Calculated properties

orthorhombic Li$_{2}$ZnGeSe$_{2}$S$_{2}$ in Pmn2$_{1}$, no. 31 (anion: S) was studied in r2SCAN+rVV10, where its energy of hydrolysis to H2S equals 0.02 eV per H₂O.